Simulation summary

crystal	system	functional	remark	reaction energy (electronic) [eV]	ΔG_rxn (200 °C, each gas at 1 bar) [eV]	ΔG_rxn (300 °C, each gas at 1 bar) [eV]	ΔG_rxn (400 °C, each gas at 1 bar) [eV]
reaction 5 MoH2Cp2(g) + 3/2 Si2H6(g) → Mo5Si3(s) + 10 CpH(g) + 9/2 H2(g)	-	r2SCAN+rVV10//rev-vdW-DF2	this method missed its lab check, putting depositions too far uphill	-2.27	-7.73	-8.91	-10.06
the reaction Co(EtCp)2(g) + H2(g) + 2 SiH4(g) → CoSi2(s) + 7 C2H4(g)	-	optB88-vdW//rev-vdW-DF2	this method missed its lab check, putting depositions too far uphill	0.25	-1.91	-2.44	-2.96
the reaction 2 HfCp2Cl2(g) + 1/2 H2(g) + 2 SiH4(g) → HfSi2(s) + HfCl4(g) + 17/2 C2H2(g) + 3 CH4(g)	-	r2SCAN+rVV10//rev-vdW-DF2	this method missed its lab check, putting depositions too far uphill	18.13	11.34	9.99	8.64
reaction Cu(hfac)2(g) + 21/4 O3(g) → Cu(s) + 5/2 CF4(g) + 7/4 CO2(g) + 23/4 CO(g) + 21/4 O2(g) + 2 HF(g)	hfac: hexafluoroacetylacetonate	r2SCAN+rVV10//rev-vdW-DF2	this method missed its lab check, putting depositions too far uphill	-16.39	-24.99	-26.67	-28.33